Formula  Symmetry  Case  Theory  Result  measured
orthorhombic TiSe₃  Cmcm  -  DFT (LDA)  density of states within about 0.2 eV of the Fermi level 0.176 states/eV per atom  -
NiRhPdGa  F-43m  -  DFT (r2SCAN)  density 10.58 g/cm³; mean distance to the nearest neighbour 2.582 Å; lattice constant a 5.963 Å; mean distance from the Ni site to its 8 nearest neighbours 2.582 Å  -
thortveitite-type In₂Ge₂O₇  C2/m  -1.2% biaxial strain in the (100) plane  DFT (r2SCAN)  theoretical band gap 2.7 eV  unstrained In2Ge2O7 (C2/m): band gap = 4.43 eV
orthorhombic BiMnLiO  Pmma  -  PBEsol+DMFT  largest lasting moment of a d shell in the paramagnet 4.103 μB; largest instantaneous moment of a d shell 4.219 μB  -